Simulation summary

Crystal; Theory; Minimum distance across the interface d_min [angstrom]; Interface dipole Δ [eV]
P-3m1 Ni2In3(01-11) on I4/mmm Ca4Bi2O(001); r2SCAN+rVV10; 2.81; 0.808